DFT results

diffusion of the Si self-interstitial along the coincidence interface of tetragonal MoSi2(110) with two sheets of graphene (4:13 coincidence cell, 13.9° rotation, graphene strained 2.1% and 1.8%) was studied in RPBE+D4 (remark: the same calculation in r2SCAN missed its lab check; an idealized interface; its dispersion energy is unsure), where its barrier height for diffusive migration along [-111] equals 1.06 eV, its in-plane hopping barrier perpendicular to [-111] equals 1.06 eV, its minimum migration barrier over directions, relative to the bulk value equals 0.60 eV and its migration barrier in the easiest direction minus the bulk's, plus the segregation energy equals -3.91 eV.
Mg_Ga in beta-gallia (most stable geometry for each charge state) was studied in DD-r2SCAN (remark: not checked against measurements), where its algebraically smallest eigenvalue of P_ij, the elastic dipole tensor, in the -1 charge state with E_F at the valence-band edge (positive if the crystal expands) equals 2.8 eV, its middle eigenvalue of the elastic dipole tensor, charge state -1, E_F at the valence band maximum (positive for lattice expansion) equals 3.8 eV and its largest elastic dipole eigenvalue at charge -1, Fermi energy at the valence-band maximum (positive if the lattice expands) equals 4.5 eV.
Within rev-vdW-DF2, atomic O adlayer on Ni(111) (surface cell area 0.85 nm²) is found to have a work function at an adsorbate density of 1.2 nm⁻² of 5.50 eV, a mean Bader charge per adsorbate at 1.2 per nm² of -0.85 e, a work function at an adsorbate density of 4.7 nm⁻² of 5.99 eV, a mean Bader charge per adsorbate at 4.7 per nm² of -0.84 e, a work function at an adsorbate density of 7.1 nm⁻² of 6.35 eV and a mean Bader charge per adsorbate at 7.1 per nm² of -0.81 e.
The reaction Mo(MeCp)(CO)2(NO) → O* + C8H7MoNO2* (Mo(MeCp)(CO)2(NO) = dicarbonyl(methylcyclopentadienyl)(nitrosyl)molybdenum) on clean TiSi2(001) with the C54 structure (1.57 nm² supercell) was studied in RPBE//r2SCAN+rVV10 (remark: r2SCAN+rVV10 missed its lab check on barriers; other bonds change too; the slab has a lower form), where its transition-state level, with the zero of energy at the separated reactants equals -1.43 eV.
An S atom (in SH; bonded to H, and to 2 Ta of the surface) of reacted H2S (split into SH (on Ta) and H (on Ta)) on adsorbate-free cubic-phase TaN(100) with structural distortion (0.65 nm⁻² coverage) was studied in PBEsol ΔSCF on r2SCAN+rVV10 geometries (remark: not checked against measurements; the thin slab distorts; the surface is metastable, as it has a lower form; the slab is probably too thin, so it may be 0.4 eV off; other products may be lower), where its S 2p3/2 BE shift from S with 2 bonded H neighbors in H2S vapor (WF of the adsorbate-free surface added) equals -4.10 eV.
Within r2SCAN, an In atom (neighbours O at 2.08, 2.18, 2.22 and 2.24 Å; H at 1.80 Å; nearest metal Zn at 3.00 Å; 1.8 Å from the defect) at an O vacancy holding two H (charge 0; as two H on metals; the missing O was bonded to 2 In and 1 Zn; nearest metals Zn at 1.9 Å, In at 2.0 Å, In at 2.1 Å, In at 3.1 Å and In at 3.4 Å) in amorphous In-Zn oxide (In:Zn = 1:1) (remark: not checked against measurements; a learned potential made the glass; includes a lasting rearrangement of the glass; with the core hole its sign may differ) is found to have an In 1s XPS binding energy shift (initial-state approximation) referenced to the mean of all In sites in the defect-free film of 0.33 eV and a defect-induced initial-state shift in the In 1s binding energy of the same atom of 0.31 eV.
gaseous AlH3(NHMe2) (name: (dimethylamine)trihydridoaluminium) was studied in ωB97M-V//ωB97X-D3(BJ) (remark: not checked against measurements), where its vertical ionization potential equals 9.85 eV and its adiabatic ionization potential equals 8.69 eV.
Within optB88-vdW//rev-vdW-DF2, an adlayer of cod on Pt(111) (1.69 nm² cell, cod: 1,5-cyclooctadiene) (remark: not checked against measurements) is found to have an E_ads per adsorbate at 0.6 nm⁻² (average, negative = bound) of -2.24 eV, an E_ads per adsorbate at 1.2 nm⁻² (average, negative = bound) of -2.14 eV, an E_ads per adsorbate at 1.8 nm⁻² (average, negative = bound) of -2.09 eV and an E_ads per adsorbate at 3.0 nm⁻² (average, negative = bound) of -2.01 eV.
Within CCSD(T)//ωB97X-D3(BJ), gaseous CrCp (name: (cyclopentadienyl)chromium) (remark: not checked against measurements) is found to have an EA_vert of 0.94 eV, an adiabatic electron affinity of 0.97 eV and a VDE (anion) of 1.12 eV.
The band of the Si-H stretch of SiH bonded to three Si (3 modes per cell) at the reacting site after the step Si-H* + MoO2Cl2 → Si-MoO2Cl* + HCl on Si(111) slab with a single H atom adsorbed on every top-layer atom (cell area 1.2 nm²) was studied in PBEsol (remark: the product may have lower forms), where its avg. bond length (stretching bonds) equals 1.506 Å.
Within RPBE, H(ads) on bare Nb(110), atomic adsorption (adsorbate density 0.81 nm^-2) (remark: the same calculation in r2SCAN+rVV10 missed its lab check) is found to have an E_ads (negative for stable adsorption) of -3.09 eV and an adsorption energy referenced to half a gas-phase H2 molecule of -0.80 eV.
Within r2SCAN, an unsupported nanowire of diameter 2.1 nm with its axis along [111], made of aluminum (Fm-3m, no. 225) (151 atoms/cell, 300 K, I ∥ wire axis) (remark: not checked against measurements; the k-mesh may miscount a channel) is found to have a ballistic conductance at E − E_F = -0.2 eV of 27.3 G₀, a ballistic conductance at E − E_F = -0.1 eV of 30.1 G₀, a ballistic conductance at E − E_F = +0.1 eV of 30.9 G₀ and a ballistic conductance at E − E_F = +0.2 eV of 29.6 G₀.
Within HSE06 on r2SCAN geometries, a Zn atom (bonded to 5 O; 2.87 Å from the defect) at an O vacancy holding one H (charge +1; as H on metal; the missing O was bonded to 4 In; nearest metals In at 2.2 Å, In at 2.3 Å, In at 2.5 Å, In at 2.7 Å and Zn at 2.9 Å) in amorphous In-Zn oxide (In:Zn = 5:1) (remark: such values missed their lab check; a learned potential made the glass; the sign means little, as η is near 1) is found to have a ⁶⁷Zn C_Q of 25.1 MHz.
Rh(211) with adsorbed CFCOH was studied in optB88-vdW//rev-vdW-DF2 (remark: the same calculation in rev-vdW-DF2 missed its lab check), where its adsorption energy (negative values indicate binding) equals -4.58 eV and its formation energy ΔE_f with respect to gaseous H2O, CH4, HF and H2 equals 2.48 eV.
Within harmonic transition-state theory on optB88-vdW//rev-vdW-DF2, the formation of cyclo[CH2CHCHCHCHCH]* and H* from 1,3-cyclohexadiene adsorbed on W(110) (chd: 1,3-cyclohexadiene) (remark: the same calculation in rev-vdW-DF2 missed its lab check on barriers) is found to have a log10 of the rate constant of the forward reaction in s⁻¹ at 200 °C of 11.7, a log10 of the rate constant of the forward reaction in s⁻¹ at 300 °C of 12.0, a log10 of the rate constant of the forward reaction in s⁻¹ at 400 °C of 12.2, a log10 of the reverse rate coefficient in s⁻¹ per surface site at 300 °C, for unit coverages of the reacting species of 6.2 and a log10 γ at 300 °C, γ = reaction probability per gas-surface collision of 0.0.
The reaction Si-CH3 + H2 → Si-H + CH4 of one molecule with one Si-CH3 bond in organosilicate glass (SiCOH) with CH3/Si = 1 (Si22C22O33H66 model) (single typical site: bond length 1.85 Å, Si under attack with 3 O and 1 C neighbors, departing C with 3 H and 1 Si neighbors and angles to the bond of 110°, 111° and 112°) was studied in rev-vdW-DF2 on r2SCAN+rVV10 geometries (remark: barely checked against measurements; the glass is a bond-switching model; other bonds change too; probably about 0.2 eV too low, to judge by coupled cluster on molecules), where its relative TS energy ΔE_TS (w.r.t. the gas-phase reactant and guest-free glass) equals 3.04 eV and its activation energy E_a from the lowest-energy pre-reaction state at the bond equals 3.01 eV.
Ni_Ge in ordered Ge0.25Si0.75 (P-4m2, no. 115) (atomically ordered alloy) was studied in HSE06 (remark: less sure for a partly filled d or f shell; this method missed its lab check), where its acceptor ionization energy (0/−) equals 0.62 eV and its (0/−) CTL below the CBM equals 0.31 eV.
Within rev-vdW-DF2 with HSE06 band edges, Mg on Ta's site in Ta3N5 (Cmcm) (on the 8f site with 6 N neighbours at a mean 2.09 Å, with the pure elements as reservoirs) (remark: not checked against measurements) is found to have a midgap formation energy of 3.57 eV and a stable charge state q at midgap E_F of -3 e.
Within rev-vdW-DF2, Ti in place of one Si atom 2.7 Å below the Si-terminated hexagonal MoSi2(10-11) surface (remark: this method missed its lab check on pure metals) is found to have a substitution energy E_sub (Ti on the Si site, elemental solid reference states) of 0.17 eV and a seg. energy (ref. like site at depth 4.5 Å, negative favors this site) of -0.32 eV.
An O atom (bonded to 1 In and 2 Ga; 2.37 Å from the defect) at interstitial H (charge -1; as a hydroxyl; nearest metals Zn at 2.1 Å, Ga at 2.3 Å, Ga at 2.5 Å, In at 2.9 Å and In at 3.2 Å) in amorphous phase of InGaZnO4 (270 K/ps quench) was studied in r2SCAN (remark: such values missed their lab check; a learned potential made the glass; metals trap two of the electrons, and in HSE06 such forms are almost never as stable as charge +1; includes a lasting rearrangement of the glass), where its ¹⁷O quadrupole coupling constant (C_Q) equals 4.27 MHz and its quadrupole asymmetry parameter η equals 0.80.
Within optB86b-vdW on r2SCAN geometries, Ru dissolved in nickel monosilicide (Pnma, no. 62) (chemical potentials bounded by the elemental phases or spontaneous vacancy formation, competing compounds not considered) (remark: the same calculation in r2SCAN missed its lab check) is found to have a Ni-rich equilibrium activation enthalpy of diffusion via V_Ni, with its most stable site as the zero of energy of 4.60 eV and a Si-rich equilibrium activation enthalpy of diffusion via V_Ni, with its most stable site as the zero of energy of 3.62 eV.
Within r2SCAN-D4/SMD//B3LYP-D4, the breaking of the Si-Si dimer bond of SiH-Si by HF2⁻ in aqueous solution (silicon modeled as a nine-atom Si(100) cage, terminated with H) (with 3 extra explicit water molecules and 1 M etchant, via an associative route) (remark: this method missed its lab check) is found to have an activation free energy at 25 °C (largest rise from the reactants or any earlier minimum) of 76.4 kJ mol⁻¹ and a log10 of the pseudo-first-order Eyring rate constant per bond in s⁻¹ at 25 °C and 1 mol/L etchant of -0.6.
Within ωB97M-V//ωB97X-D3(BJ), the gas-phase dissociation Nb(NtBu)Br3⁻ → NbBr3 + NtBu⁻ (remark: not checked against measurements; the double hybrid and the other functionals disagree) is found to have a D(0 K) of 7.21 eV.
Within rev-vdW-DF2//r2SCAN+rVV10, the reaction RuO4 → RuO3* + O* at a full inhibitor layer of isopropanol (bound by iPrOH → C3H7O* + ½ H2; 3.8 per nm²), less one molecule per cell, on clean (0001) surface of ruthenium (1.57 nm² supercell) (remark: not checked against measurements; its electronic state is in doubt) is found to have a reaction energy from the separated reactants to the adsorbed products of -4.78 eV.